Sn4Pb4SeSTe6 (P-1) by PET-MAD-S 1.6 (machine-learned potential) → formation energy -0.4 eV per atom
SrSn3Ti4O12 (Amm2), under uniaxial strain of -0.5% in the [010] direction by DFT-r2SCAN → energy relative to the unstrained structure 0.117 meV atom⁻¹, uniaxial stress (tension positive) -0.649 GPa
Ta12Os3Ir (I4/mmm) by DFT-r2SCAN → formation energy -0.3 eV per atom
Co2Pd2SbAs (P4mm) by DFT-r2SCAN → mean atomic volume 15 Å3/atom
Ti8SiC3 (R-3m), (10-10) in-plane biaxial strain of -1.2% by DFT-r2SCAN → near-Fermi-level density of states (DOS, window half-width ≈ 0.4 eV) 0.641 states/eV per atom, energy relative to the unstrained structure 2.976 meV atom⁻¹, average in-plane normal stress (+ tensile, − compressive) -2.398 GPa
NiCuAsO (P4/nmm), on the lattice of PdCuAsO by DFT-PBEsol (remark: doubtful) → near-Fermi-level density of states (DOS, window half-width ≈ 0.2 eV) 0.612 states/eV per atom
YLuSi2 (Amm2) by DFT-HSE06 → softest optical mode frequency at q = 0 (negative if unstable) 133.4 cm-1
Ca3In2Ge4 (C2/m) by PET-OMAD-S (machine-learned potential) → formation energy -0.5 eV per atom
Mg4LaGa3 (P4/mmm) by optB86b-vdW → near-Fermi-level density of states (DOS, window half-width ≈ 0.2 eV) 0.376 states/eV per atom
PbTi3O7 (P21/m), -1% uniaxial strain along [100] by DFT-r2SCAN → unit-cell parameter a 6.545 Å, cell length b 3.825 Å, c 10.79 Å, mass per unit volume 5.746 g/cm³, average nearest-neighbor distance ⟨dNN⟩ 1.913 Å, shortest bond length from O to its first coordination sphere 1.766 Å [measured: unstrained PbTi3O7 (monoclinic, P21/m): density 5790 kg/m³]
Ga2ScAlO6 (C2/m) by CAM-B3LYP → mean atomic volume 10 Å3/atom
CaRu2BSi2 (P4/mmm) by PET-OMAD-S (machine-learned potential) → modulus of rigidity (Hill average) 101.0 GPa, Young's modulus (Voigt–Reuss–Hill average) 247.8 GPa, C11 378.0 GPa, C12 85.73 GPa, C13 50.29 GPa, C33 262.5 GPa
Ga5NP4 (Imm2) by revTPSS → calculated band-gap energy 0.3 eV
CoNi2Cu3Al6 (Pm) by r2SCAN+rVV10 → magnetic moment per atom 0.1 μ_B/atom
CuAlTe2 (Fdd2) by DFT-HSE06 → mean atomic volume 28 Å3/atom
Ti2VSSe5 (P3m1), +4.5% shear strain between [11-20] and [1-100] by DFT (LDA) → magnetic moment per atom 0.1 μ_B/atom
Ir2Ga5 (C2/c), -3% axial strain along [010] at fixed cross-section by DFT-HSE06 → calculated band-gap energy 0.0 eV
Zr3PtNiAgAl3 (P-62c) by MACE-MPA-0 (machine-learned potential) → modulus of rigidity (Hill average) 43.00 GPa, Young's modulus (Voigt–Reuss–Hill average) 116.4 GPa, highest Γ-point phonon frequency of the simulation cell 324.1 cm-1, ΔE vs. P-6 order 5.679 meV atom⁻¹, VRH Poisson's ratio 0.354, polycrystalline longitudinal sound velocity 5.030 km s⁻¹
Be8HfSc3 (Fmmm) by PET-MAD-S 1.6 (machine-learned potential) (remark: without LO-TO splitting) → top zone-centre optical mode 538 cm-1
MnTe2 (Cmce), (001) in-plane biaxial strain of +0.8% by DFT-HSE06 → maximum site-projected spin moment 3.881 μ_B [measured: unstrained MnTe2 (cubic, Pa-3): ordered moment 5 μB (for Mn, 4.2 K)]
In4Co (Ibam), at the lattice parameters of Mg4Co by DFT-PBEsol (remark: doubtful) → near-Fermi-level density of states (DOS, window half-width ≈ 0.2 eV) 0.622 states/eV per atom, spin polarization P close to the Fermi level -33.78 %, maximum site-projected spin moment 0.421 μ_B
ThCr2Si2-type BaRh2As2 (I4/mmm) by DFT-r2SCAN → formation energy -0.9 eV per atom
TiMnIrSn (F-43m) by DFT-HSE06 → formation energy -0.3 eV per atom
SrCa2TeN4 (Pmn21) by DFT-r2SCAN → directionally averaged hole effective mass (harmonic mean) 1.951 m₀, median photon energy of the optical transitions 6.604 eV
CoPdZnO4 (Imma) by PET-OMat-S (machine-learned potential) → softest optical mode frequency at q = 0 (negative if unstable) 144.9 cm-1
orthorhombic CaZrO3 (Pnma), at 8 GPa by BLYP → calculated minimum direct band gap 4.208 eV
C7H8As2O2 (Cc) by HSE06+D3 → electron band mass 0.73 m₀
LiBa4Bi3O12 (Im-3m), at the lattice parameters of LiBa4Ta3O12 by DFT-HSE06 → energy at which optical absorption first reaches 10 per micrometre 4.278 eV, R at 589 nm 12.54 %, real part of the complex refractive index at 589 nm 2.096, extinction coefficient κ (λ = 589 nm) 0.000, real part of the complex refractive index at 193 nm 2.140, extinction coefficient κ (λ = 193 nm) 0.444
AgCdGaTe2Se (Cc), (100) in-plane biaxial strain of +1.5% by DFT-PBEsol → energy relative to the unstrained structure 3.295 meV atom⁻¹, average in-plane normal stress (+ tensile, − compressive) 1.235 GPa
InS (P63/mmc), at 8 GPa by TASK → directionally averaged hole effective mass (harmonic mean) 0.387 m₀
Pt10PbGe (Pmmm) by DFT-PBEsol → Debye temperature from elastic wave velocities 208.1 K
Cu5Zn4In (P4/mmm), under uniaxial strain of -0.8% in the [110] direction by DFT-PBEsol → mean atomic volume 13 Å3/atom